crystal; system; functional; ECN(Al); average bond length of Al [Å]; ECN(Hf); average bond length of Hf [Å]; ECN(Mo); average bond length of Mo [Å]
polar Pca2₁ phase of HfO2 with 12.5 cat.% Al and 6.25 cat.% Mo; stress-free, one quasi-random Hf26Al4Mo2O64 cell; r²SCAN+rVV10; 5.0; 1.920; 6.4; 2.114; 4.8; 1.864